Task: estimate the rev-vdW-DF2 result for the band of the O-H stretch of OH bonded to Hf (the highest in wavenumber of 3 such; one mode per cell) at the reacting site before the step Hf-O-H* + Hf(NMe2)4 → Hf-O-Hf(NMe2)3* + HNMe2 (earlier: HfCl4 binds at O-H and loses Cl as HCl, then H2O replaces the grafted group's Cl with OH, releasing HCl (three times)) on α-cristobalite SiO2(101) surface with 4.9 single silanol groups per nm² (1.6 nm² cell) (remark: not checked against measurements).
Answer: infrared intensity (per cell, field normal to the surface) 100 km/mol